DFT results

crystal; symmetry; theory; remark; calculated binding energy of the exciton that the optical gap counts [eV]
RbCaAs; P4/nmm; the Wannier-Mott model (on r2SCAN's masses and permittivity); -; 0.11
Rb2Mg2AsP; P4mm; the Wannier-Mott model (on r2SCAN's masses and permittivity); -; 0.06
aluminum sulfide; R3̄c; the Wannier-Mott model (on r2SCAN's masses and permittivity); -; 0.12
Sr₃Ga₄O₉; P1̄; the Wannier-Mott model (on r2SCAN's masses and permittivity); by the Wannier-Mott model; 0.50
Na₂SrSe₂; P3̄m1; the Wannier-Mott model (on r2SCAN's masses and permittivity); by the Wannier-Mott model; 0.16
KLi₂P; Fm3̄m; the Wannier-Mott model (on r2SCAN's masses and permittivity); -; 0.08
cubic BaZrO3; Pm-3m; G0W0 with the Bethe-Salpeter equation (from r2SCAN); -; 0.33
Ag2PdCl5; P-1; the Wannier-Mott model (on r2SCAN's masses and permittivity); -; 0.04
Y3Cu3Sb4; I-43d; the Wannier-Mott model (on r2SCAN's masses and permittivity); -; 0.01
Ga₅Al₇O₁₈; P1; the Wannier-Mott model (on r2SCAN's masses and permittivity); by the Wannier-Mott model; 0.38